At the r2SCAN meta-GGA level, ScTlF6 (space group R-3) (remark: doubtful) shows a mh* (harmonic average over directions) of 5.655 m_e. At the r2SCAN meta-GGA level, Cs2Rb2AgAuP2 (space group C2) shows a mh* (harmonic average over directions) of 1.729 m_e. According to r2SCAN+D3(BJ), ordered Cs0.25Rb0.25Li0.5Br (space group Imm2) (sheared by +3.6% between the [100] and [010] axes) (remark: doubtful) has a mh* (harmonic average over directions) of 1.321 m_e. At the HSE06 hybrid DFT level, CaIn2I4 (calcium indium iodide) (space group C2/m) (remark: doubtful) shows a mh* (harmonic average over directions) of 2.069 m_e.